* ZrPdSi in Pnma: PBEsol+DMFT at 600 K with a fixed double counting, paramagnetic paramagnet's gap by DMFT 0.0 eV, mass enhancement by DMFT 1.00, electronic heat capacity coefficient γ by DMFT, per formula unit 0.5 mJ/(mol K²), largest instantaneous local moment along one axis by DMFT 0.79 μB, paramagnet's largest lasting local moment along one axis by DMFT 0.00 μB
* NiPd3Cu2 in P-3m1, no. 164: r2SCAN (remark: the magnetic order is undecided) net magnetic moment 0.26 μB/atom
* Ti2CO2 in Pmmn, no. 59: r2SCAN+rVV10 density 4.27 g/cm³, energy above competing phases 216 meV/atom, cohesive energy 6.89 eV/atom, states at Fermi level 0.05 per eV per atom
* LuIrO4 in C2/m, no. 12: r2SCAN formation energy -2.01 eV/atom
* NiFe2Cl6 in I-42d, no. 122: r2SCAN+U+rVV10 net magnetic moment 1.11 μB/atom
* Ag3Sn6As in P21/m, no. 11, spin-paired calculation: r2SCAN density 6.49 g/cm³, cohesive energy 3.06 eV/atom, states at Fermi level 0.164 per eV per atom
* Tl5Gd3O12 in R-3, no. 148: HSE06 calculated least direct gap 1.63 eV
* CaRuSiSe5 in Pmmn, no. 59: r2SCAN density 4.54 g/cm³, energy above competing phases 297 meV/atom, cohesive energy 3.89 eV/atom, states at Fermi level 0.29 per eV per atom
* orthorhombic KCN(0 1 0) in Pmmn, no. 59: r2SCAN surface energy 0.13 J/m2
* PmScSiO5 in P-1, no. 2: r2SCAN+rVV10 (remark: 4f levels left out) calculated band gap 4.70 eV
* YMg2O2(PO4) in P212121, no. 19: r2SCAN+rVV10 density 3.82 g/cm³, energy above competing phases 92 meV/atom, cohesive energy 5.99 eV/atom
* FeAlO3 in R3c, no. 161: r2SCAN bulk modulus 232 GPa